Computed values

r2SCAN run on Σ83 (735)[11-2] symmetric tilt grain boundary in rock-salt ZrN finished: shortest N-N contact = 2.60 Å, smallest distance between an nitrogen atom and any zirconium atom = 2.12 Å, shortest Zr-Zr contact = 2.88 Å